Crystal	Symmetry	Case	Theory	Remark	Result
GaInAs$_{2}$	R3, No. 146	-	vdW-DF-cx	-	calculated HOMO-LUMO gap 0.000 eV
InGa2Al3As6	Pmm2	neutral In-on-As antisite (next to 4 Al), 24-atom cell	DFT (PBEsol)	-	calculated HOMO-LUMO gap 0.000 eV
Zn2SnSi2O8	C2/m	neutral Zn-on-Si antisite, 26-atom cell	DD-RSH-CAM	-	calculated HOMO-LUMO gap 2.647 eV; net spin magnetization integrated over the cell 2 μ_B; highest spin magnetic moment among all atomic sites 0.850 μ_B
AlGa$_{3}$P$_{4}$	P$\bar{1}$, No. 2	neutral aluminum-on-phosphorus antisite (site 1 of 4), 32-atom host supercell	HSE06 hybrid DFT	-	calculated HOMO-LUMO gap 0.000 eV
Cu2CdSnTe4	I-42m	As substituting for Cd, 1 in 4	r2SCAN meta-GGA	-	calculated HOMO-LUMO gap 0.000 eV
orthorhombic ZnSiN2	Pna21	Pd substituting for Si, 1 in 8	DD-r²SCANH	-	calculated HOMO-LUMO gap 1.979 eV; net spin magnetization integrated over the cell 2 μ_B; highest spin magnetic moment among all atomic sites 0.715 μ_B
Be2Cu4Sn2PS7	Imm2	close pair	r2SCAN meta-GGA	-	calculated HOMO-LUMO gap 0.000 eV
Ga$_{6}$P$_{5}$Sb	P3m1, No. 156	neutral gallium-on-phosphorus antisite (site 1 of 5), 48-atom host supercell	DFT-LDA	-	calculated HOMO-LUMO gap 0.000 eV
Al$_{4}$In$_{4}$As$_{3}$Sb$_{5}$	Fmm2, No. 42	neutral arsenic-on-aluminum antisite (next to 2 As and 2 Sb), 32-atom host supercell	HSE06 hybrid DFT	-	calculated HOMO-LUMO gap 0.071 eV
Sn$_{2}$Pb$_{2}$SSe$_{3}$	P4mm, No. 99	arsenic dopant on a selenium site (site 2 of 3), substitution level 1/12	r2SCAN meta-GGA	-	calculated HOMO-LUMO gap 0.000 eV
Al$_{4}$InP$_{4}$Sb	R3m, No. 160	neutral phosphorus-on-indium antisite, 40-atom host supercell	r²SCANh	-	calculated HOMO-LUMO gap 0.101 eV
ZnMoN2	P63mc	neutral Mo vacancy, 32-atom cell	optB88-vdW	-	calculated HOMO-LUMO gap 0.000 eV
TlAgLi$_{2}$Cl$_{6}$	R3, No. 146	indium dopant on a thallium site, substitution level 1/4	HISS+SOC	-	calculated HOMO-LUMO gap 3.383 eV
AlGaFe	I4mm, No. 107	neutral vacant iron site, 27-atom host supercell	r2SCAN meta-GGA	-	calculated HOMO-LUMO gap 0.102 eV
PdGeS	Pca21	neutral Ge vacancy, 24-atom cell	HSE06 hybrid DFT	-	calculated HOMO-LUMO gap 0.044 eV
Sn$_{2}$BaO$_{3}$	Pnna, No. 52	neutral vacant tin site, 24-atom host supercell	HSE06 hybrid DFT	-	calculated HOMO-LUMO gap 0.000 eV
SnGe$_{6}$STe$_{6}$	Cm, No. 8	neutral vacant tellurium site (site 5 of 6), 42-atom host supercell	DSH	doubtful: the step to a band edge, which was taken from another method's bands, may not hold here	calculated HOMO-LUMO gap 0.000 eV
zinc-blende GaN	F$\bar{4}$3m, No. 216	vanadium dopant on a gallium site, substitution level 1/16	HSE06 hybrid DFT	-	calculated HOMO-LUMO gap 2.106 eV; net spin magnetization integrated over the cell 2 μ_B; highest spin magnetic moment among all atomic sites 1.846 μ_B
TlSe-type GaInTe$_{2}$	-	carbon dopant on a gallium site, substitution level 1/8	HSE06 hybrid DFT	-	calculated HOMO-LUMO gap 0.000 eV
Cu2CdSiS4	Pmn21	Nb substituting for Si, 1 in 4	SCAN+rVV10	-	calculated HOMO-LUMO gap 0.437 eV
Zn$_{3}$BeSe$_{4}$	P$\bar{4}$3m, No. 215	antimony dopant on a zinc site, substitution level 1/12	DD-r²SCANH	-	calculated HOMO-LUMO gap 1.521 eV; net spin magnetization integrated over the cell 1 μ_B; highest spin magnetic moment among all atomic sites 0.344 μ_B
In4NP3	Amm2	-	HSE06 hybrid DFT	-	calculated HOMO-LUMO gap 0.039 eV
In2GaAl3Sb6	P-4m2	neutral Sb vacancy (site 3 of 3), 24-atom cell	r2SCAN meta-GGA	-	calculated HOMO-LUMO gap 0.000 eV
Ge5Si	P-6m2	Al substituting for Si, 1 in 8	DFT-LDA	-	calculated HOMO-LUMO gap 0.000 eV
Rb2As2SSe3	P1	Pb substituting for As (site 1 of 2), 1 in 8	r²SCAN50	-	calculated HOMO-LUMO gap 3.469 eV; net spin magnetization integrated over the cell 1 μ_B; highest spin magnetic moment among all atomic sites 0.205 μ_B
antiperovskite Ba3SnO	Pm-3m	S substituting for O, 1 in 8	optB86b-vdW	-	calculated HOMO-LUMO gap 0.000 eV
VLaO$_{4}$	P2$_{1}$/c, No. 14	phosphorus dopant on an oxygen site (site 2 of 4), substitution level 1/16	OFR2	-	calculated HOMO-LUMO gap 0.692 eV
Cu2CdGeTe4	I-42m	-	HSE06 hybrid DFT	-	calculated HOMO-LUMO gap 0.685 eV
Al$_{6}$P$_{2}$As$_{3}$Sb	Pmm2, No. 25	neutral vacant aluminum site (site 6 of 6), 24-atom host supercell	r²SCAN+D3(BJ)-ATM	-	calculated HOMO-LUMO gap 0.000 eV
Ag2GaAlO4	I-4	Zn substituting for Ga, 1 in 4	vdW-DF-cx+U	-	calculated HOMO-LUMO gap 0.000 eV
Pb7S4Se3	Cm	-	DFT (PBEsol)	-	calculated HOMO-LUMO gap 0.170 eV; calculated maximum gap around the Fermi energy 0.341 eV
In$_{8}$P$_{5}$As$_{2}$Sb	Amm2, No. 38	neutral antimony-on-indium antisite (site 2 of 4), 32-atom host supercell	HSE06 hybrid DFT	-	calculated HOMO-LUMO gap 0.000 eV